We ran r2SCAN+rVV10 on monoclinic WNbRuCu (space group P2/m) and found that its near-Fermi-level density of states (DOS, window half-width ≈ 0.2 eV) is 0.630 states/eV per atom and its mean magnitude of the group velocity on the Fermi surface is 4.904 10⁵ m/s. When tetragonal TiPdCu (space group I4mm) (on the lattice of HfPdCu) is calculated with DFT-LDA, the near-Fermi-level density of states (DOS, window half-width ≈ 0.2 eV) is 0.690 states/eV per atom and the mean magnitude of the group velocity on the Fermi surface is 2.657 10⁵ m/s. When SrNiSnGe2 (space group I4mm) is calculated with r2SCAN+rVV10, the near-Fermi-level density of states (DOS, window half-width ≈ 0.2 eV) is 0.361 states/eV per atom. We ran DFT (r2SCAN) on orthorhombic Sc$_{2}$NiSb (space group Amm2) and found that its near-Fermi-level density of states (DOS, window half-width ≈ 0.2 eV) is 0.512 states/eV per atom and its mean magnitude of the group velocity on the Fermi surface is 3.228 10⁵ m/s. We ran BEEF-vdW on cubic Pt$_{2}$CuLi (space group Fm$\bar{3}$m) and found that its near-Fermi-level density of states (DOS, window half-width ≈ 0.2 eV) is 0.694 states/eV per atom, its mean magnitude of the group velocity on the Fermi surface is 3.707 10⁵ m/s, its G$_{H}$ is 30.31 GPa, its Young's modulus (Voigt–Reuss–Hill average) is 84.54 GPa, its elastic tensor component C$_{11}$ is 139.9 GPa and its elastic tensor component C$_{12}$ is 130.5 GPa. Experimentally, Ru (P63/mmc) has a shear modulus of 172 GPa, a Young's modulus of 422 GPa (hcp), a C11 of 569.9 GPa (hcp, single crystal, 173 K) and a C12 of 187.4 GPa (hexagonal, single crystal, 293 K, ultrasonic). When hexagonal close-packed ruthenium metal is calculated with DFT (PBEsol), the near-Fermi-level density of states (DOS, window half-width ≈ 0.2 eV) is 0.788 states/eV per atom, the mean magnitude of the group velocity on the Fermi surface is 6.606 10⁵ m/s, the G$_{H}$ is 220.9 GPa, the Young's modulus (Voigt–Reuss–Hill average) is 547.5 GPa, the elastic tensor component C$_{11}$ is 635.1 GPa and the elastic tensor component C$_{12}$ is 199.2 GPa. When Ca2AuAl7 (space group P-4m2) is calculated with OFR2 (remark: doubtful), the near-Fermi-level density of states (DOS, window half-width ≈ 0.2 eV) is 0.180 states/eV per atom. We ran r2SCAN+SOC on rhombohedral hafnium indium carbide (space group R3m) and found that its near-Fermi-level density of states (DOS, window half-width ≈ 0.2 eV) is 0.230 states/eV per atom, its mean magnitude of the group velocity on the Fermi surface is 6.581 10⁵ m/s and its E − E(P63/mmc) is 28.84 meV per atom. When LuCu4Ga (space group Cmmm) is calculated with DFT-LDA, the near-Fermi-level density of states (DOS, window half-width ≈ 0.2 eV) is 0.448 states/eV per atom. We ran rMS-RPBEl on cubic Si$_{4}$GeC$_{3}$ (space group P$\bar{4}$3m) (+1.6% biaxial strain in the (001) plane, other dimensions held) and found that its near-Fermi-level density of states (DOS, window half-width ≈ 0.2 eV) is 0.130 states/eV per atom, its strain energy per atom is 7.141 meV per atom and its mean in-plane stress σ$_{∥}$ (positive = tensile) is 5.617 GPa. We ran DFT (r2SCAN) on orthorhombic MoRu$_{2}$ (space group Cmcm) and found that its near-Fermi-level density of states (DOS, window half-width ≈ 0.2 eV) is 0.951 states/eV per atom. We ran hybrid DFT (HSE06) on orthorhombic HfNb$_{2}$Si$_{6}$ (space group C222) and found that its near-Fermi-level density of states (DOS, window half-width ≈ 0.2 eV) is 0.183 states/eV per atom. We ran DFT (PBEsol) on cubic ZrRu$_{2}$In (space group Fm$\bar{3}$m) and found that its near-Fermi-level density of states (DOS, window half-width ≈ 0.2 eV) is 1.058 states/eV per atom, its mean magnitude of the group velocity on the Fermi surface is 2.955 10⁵ m/s, its G$_{H}$ is 77.93 GPa, its Young's modulus (Voigt–Reuss–Hill average) is 206.4 GPa, its elastic tensor component C$_{11}$ is 277.4 GPa and its elastic tensor component C$_{12}$ is 155.1 GPa. We ran rSCAN on rhombohedral Pb$_{3}$Ge$_{5}$ (space group R3m) and found that its near-Fermi-level density of states (DOS, window half-width ≈ 0.2 eV) is 0.334 states/eV per atom. We ran HISS on Ag2Al3 (space group I4/mmm) and found that its near-Fermi-level density of states (DOS, window half-width ≈ 0.2 eV) is 0.213 states/eV per atom. We ran r2SCAN+SOC on Cr3Si-type Nb$_{3}$Rh (+1% uniaxial strain along [110], other dimensions held) and found that its near-Fermi-level density of states (DOS, window half-width ≈ 0.2 eV) is 0.656 states/eV per atom, its strain energy per atom is 1.722 meV per atom and its uniaxial normal stress (compression negative) is 3.214 GPa. When tetragonal ScNb$_{2}$Mg (space group P4/mmm) is calculated with DFT (PBEsol) (remark: doubtful: the average over energy may be far from the value at the Fermi level itself, and can even change the other way), the near-Fermi-level density of states (DOS, window half-width ≈ 0.2 eV) is 1.165 states/eV per atom. When cubic Pd$_{7}$Li (space group Fm$\bar{3}$m) is calculated with r2SCAN+rVV10, the near-Fermi-level density of states (DOS, window half-width ≈ 0.2 eV) is 1.409 states/eV per atom. When cubic Li$_{3}$Tl (space group Fm$\bar{3}$m) (+0.5% biaxial strain in the (111) plane) is calculated with MS1, the near-Fermi-level density of states (DOS, window half-width ≈ 0.2 eV) is 0.371 states/eV per atom, the mean magnitude of the group velocity on the Fermi surface is 8.873 10⁵ m/s, the strain energy per atom is -0.041 meV per atom and the mean in-plane stress σ$_{∥}$ (positive = tensile) is 0.373 GPa. We ran DFT (r2SCAN) on antiperovskite La$_{3}$AlC and found that its near-Fermi-level density of states (DOS, window half-width ≈ 0.2 eV) is 0.614 states/eV per atom. We ran r2SCAN+SOC on tetragonal Ca$_{2}$AgIn (space group P4/mmm) and found that its near-Fermi-level density of states (DOS, window half-width ≈ 0.2 eV) is 0.614 states/eV per atom. We ran DFT (PBEsol) on orthorhombic ZrRhPdAu (space group Pmmm) (+0.8% uniaxial strain along [010]) and found that its near-Fermi-level density of states (DOS, window half-width ≈ 0.2 eV) is 0.194 states/eV per atom, its mean magnitude of the group velocity on the Fermi surface is 3.641 10⁵ m/s, its strain energy per atom is 0.615 meV per atom and its uniaxial normal stress (compression negative) is 1.537 GPa. When cubic V$_{2}$MoFe (space group Fm$\bar{3}$m) (on the lattice of V2CrFe) is calculated with WC, the near-Fermi-level density of states (DOS, window half-width ≈ 0.2 eV) is 0.497 states/eV per atom and the max. atomic spin moment m$_{s}$ is 0.000 μB. When hexagonal VRu$_{3}$ (space group P6$_{3}$/mmc) is calculated with r2SCAN+SOC, the near-Fermi-level density of states (DOS, window half-width ≈ 0.2 eV) is 1.323 states/eV per atom. We ran DFT (r2SCAN) on Nb2Si (space group P-62m) and found that its near-Fermi-level density of states (DOS, window half-width ≈ 0.2 eV) is 0.900 states/eV per atom. We ran DFT-LDA on orthorhombic VWRhPt (space group Pmmm) (+1.5% shear strain between [100] and [001]) and found that its near-Fermi-level density of states (DOS, window half-width ≈ 0.2 eV) is 0.565 states/eV per atom and its mean magnitude of the group velocity on the Fermi surface is 5.700 10⁵ m/s. When cubic ordered VGe$_{0.25}$Sn$_{0.75}$ (space group P$\bar{4}$3m) is calculated with r2SCAN+rVV10 (remark: not the ground state), the near-Fermi-level density of states (DOS, window half-width ≈ 0.2 eV) is 2.040 states/eV per atom, the DOS spin polarization near E$_{F}$ is 29.67 % and the max. atomic spin moment m$_{s}$ is 2.393 μB. We ran TPSS on SrIrSi (space group P4/nmm) and found that its near-Fermi-level density of states (DOS, window half-width ≈ 0.2 eV) is 0.526 states/eV per atom. We ran optB88-vdW on trigonal Cu$_{2}$Ga$_{2}$S$_{5}$ (space group P$\bar{3}$m1) and found that its near-Fermi-level density of states (DOS, window half-width ≈ 0.2 eV) is 0.489 states/eV per atom. We ran DFT (r2SCAN) on orthorhombic Ta$_{2}$NbAsN$_{2}$ (space group Amm2) and found that its near-Fermi-level density of states (DOS, window half-width ≈ 0.2 eV) is 0.068 states/eV per atom. We ran DFT-LDA on alpha-titanium and found that its near-Fermi-level density of states (DOS, window half-width ≈ 0.2 eV) is 1.239 states/eV per atom and its mean magnitude of the group velocity on the Fermi surface is 2.529 10⁵ m/s. We ran DFT (r2SCAN) on orthorhombic Nb$_{2}$WSi$_{6}$ (space group C222) and found that its near-Fermi-level density of states (DOS, window half-width ≈ 0.2 eV) is 0.291 states/eV per atom.